| Compound | Symmetry | Case | Theory | Remark | Result |
|---|---|---|---|---|---|
| monoclinic FeZr2S4 | Cm | - | r2SCAN | - | one-dimensional rms displacement of Fe atoms at 298 K 0.082 Å; one-dimensional rms displacement of Zr atoms at 298 K 0.079 Å; one-dimensional rms displacement of S atoms at 298 K 0.081 Å |
| monoclinic LaBiO4 | C2/c | native lanthanum interstitial | r2SCAN with HSE06 band edges | further charges may be stable | transition level ε(+3/+1) measured down from the CBM 0.52 eV |
| CoCN2 | P63/mmc | at 300 K | r2SCAN | - | cubic anharmonic force as a percentage of the harmonic force at classical thermal displacements 16; 4ph percentage of the scattering rate of heat-carrying modes 15; percentage contribution of tunneling to thermal conductivity 5 |
| hexagonal SrNiO3 | - | holes | HSE06+SOC | - | Seebeck coefficient α for a doping density of 1e+18/cm³ at 600 K 830 uV/K; Seebeck coefficient α for a doping density of 1e+19/cm³ at 600 K 632 uV/K; Seebeck coefficient α for a doping density of 1e+20/cm³ at 600 K 435 uV/K; Seebeck coefficient α for a doping density of 1e+21/cm³ at 600 K 245 uV/K |
| rhombohedral Rb2CoTe3O12 | R-3m | - | r2SCAN | - | magnitude of e²qQ/h at the Co site 114 MHz; highest NQR transition frequency for Co 24.4 MHz; principal component of the electric field gradient at the tellurium site -19.5 ×10²¹ V/m²; EFG asymmetry (Te) 0.12 |
| amorphous Al0.8Nd0.2O1.5 on 4H-SiC | - | - | r2SCAN | a learned potential made the glass | dielectric layer mass density 3.902 g cm⁻³; high-frequency dielectric constant of the insulator 2.962 |
| AuGaS2 | Cc | - | r2SCAN | - | principal component of the electric field gradient at the gold site -45.8 ×10²¹ V/m²; EFG asymmetry (Au) 0.28; magnitude of e²qQ/h at the Au site 606 MHz; highest NQR transition frequency for Au 307 MHz |
| orthorhombic InAlSeS2 | Cmc21 | - | r2SCAN+rVV10 | - | square root of the a-axis mean-square displacement of In at 298 K 0.098 Å; rms vibrational amplitude of In in the b direction at 298 K 0.123 Å; rms displacement of In along c at 298 K 0.101 Å; square root of the a-axis mean-square displacement of Al at 298 K 0.096 Å; rms vibrational amplitude of Al in the b direction at 298 K 0.121 Å; rms displacement of Al along c at 298 K 0.093 Å |
| tetragonal Mg2PtAu | P4/mmm | - | r2SCAN | - | principal component of the electric field gradient at the gold site 1.76 ×10²¹ V/m²; EFG asymmetry (Au) 0.00; magnitude of e²qQ/h at the Au site 23.3 MHz; highest NQR transition frequency for Au 11.7 MHz |
| orthorhombic YbPtGe2 | Immm | - | r2SCAN | - | principal component of the electric field gradient at the platinum site -12.6 ×10²¹ V/m²; EFG asymmetry (Pt) 0.85 |
| orthorhombic HoCoGe | Pnma | - | r2SCAN | - | Weiss constant θ without 4f-electron moments -172 K |
| rhombohedral Ba2ZnGa | R3m | - | r2SCAN+rVV10 | - | calculated band gap 0.00 eV |
| orthorhombic CePtIn4 | Cmcm | - | r2SCAN | - | principal component of the electric field gradient at the platinum site 5.32 ×10²¹ V/m²; EFG asymmetry (Pt) 0.11 |
| tetragonal Co2RuZnN | P4/mmm | - | r2SCAN+SOC | - | MAE per unit volume -0.65 MJ/m³; magnetocrystalline anisotropy energy -0.11 meV per magnetic atom |
| tetragonal Hf2AgAu | P4mm | - | r2SCAN | - | principal component of the electric field gradient at the gold site -18.7 ×10²¹ V/m²; EFG asymmetry (Au) 0.00; magnitude of e²qQ/h at the Au site 247 MHz; highest NQR transition frequency for Au 124 MHz |
| orthorhombic Pd5AuBi2 | Pmma | 197Au Mössbauer spectrum | r2SCAN | - | gold quadrupole splitting Δ 0.17 mm/s; principal component of the electric field gradient at the gold site 1.60 ×10²¹ V/m²; EFG asymmetry (Au) 0.28 |
| tetragonal BaTiO3 | - | native barium interstitial, in the growth that favours it most | r2SCAN with HSE06 band edges | By its imaginary polar vibration the perfect crystal would distort at 0 K, and these numbers are for the undistorted form | formation energy ΔE_f with the Fermi level at the center of the bandgap 5.46 eV |
| monoclinic Ca3Al2As4 | C2/c | antisite aluminum on the arsenic sublattice, site 8f at 0.11 0.33 0.48 | r2SCAN with HSE06 band edges | - | emission bandwidth at 300 K for electron capture by a center of charge 0 0.33 eV |
| monoclinic Au2GeBr6 | C2/c | 197Au Mössbauer spectrum | r2SCAN+rVV10 | - | gold quadrupole splitting Δ -2.82 mm/s; principal component of the electric field gradient at the gold site -26.5 ×10²¹ V/m²; EFG asymmetry (Au) 0.12 |
| film of Pb(110) [Fm-3m] on Y3Al5O12(110) [Ia-3d] | - | - | r2SCAN+rVV10 | this method failed a lab check: work of separation | ideal work of separation 0.76 J m⁻² |
| orthorhombic TiFeAl | Pnma | - | r2SCAN | - | T_Curie 466 K |
| monoclinic Sr2NbN3 | C2/c | vacant nitrogen site, site 8f at 0.17 0.34 0.37, in the growth that favours it most | r2SCAN with HSE06 band edges | further charges may be stable | formation energy ΔE_f with the Fermi level at the center of the bandgap 0.16 eV |
| film of TaN(11-20) [P-62m] on KGa3(112) [I-4m2] | - | - | r2SCAN+rVV10 | - | interface dipole Δ 1.54 eV |
| trigonal Ca4Ta2O9 | P-3c1 | electrons | r2SCAN+SOC | The electrons are so heavy that they may hop rather than move in bands, which the calculation assumes | peak relaxation-time-normalized power factor at 300 K 8.5 ×10¹⁰ W/(m K² s); peak relaxation-time-normalized power factor at 600 K 9.9 ×10¹⁰ W/(m K² s); peak relaxation-time-normalized power factor at 900 K 9.4 ×10¹⁰ W/(m K² s) |